Computed values

Q: What does HSE06 on r2SCAN geometries give for an H that isn't a hydroxyl's at interstitial H (charge 0; with a neutral H atom or a hole on O) in melt-quenched amorphous InGaZnO₄ (quench rate 3 K/ps) (remark: a learned potential made the glass; such forms are almost never the stable ones; most sites ionize in HSE06)?
A: The isotropic ¹H hyperfine coupling (mean over the 5 sites where it's bonded to 2 Zn) is 893 MHz.